First-principles data

single Mo atom adsorbed on TiN(111) with a monolayer of NH in the positions the next N layer would occupy | RPBE (remark: the same calculation in r2SCAN+rVV10 missed its lab check on barriers; the adatom is metastable, as it's lower once it enters or rearranges the surface; it may sink or react before it hops; it has partly or wholly broken a bond of the surface; an idealized termination) | hopping diffusion barrier in the easiest direction 1.513 eV